First-principles data

r²SCAN+D3(BJ)-ATM run on Zr₂N₂O (I4/mmm) finished: volume per atom = 17.7 Å³ per atom
HISS run on In₃AlPAs₃ (R3m), +3% [11̄00] uniaxial strain finished: lowest optical phonon frequency at Γ (imaginary shown as negative) = 42.05 cm^-1
vdW-DF3-opt2 run on CaScGa (P4/nmm) finished: E_f = -0.43 eV/atom
EAM (force field) run on Ti₂WNi (Fm3̄m), +1.5% [001] uniaxial strain, lateral dimensions fixed finished: total energy per atom referenced to zero strain = 1.948 meV per atom, stress along the uniaxial loading direction (positive for tension) = 2.609 GPa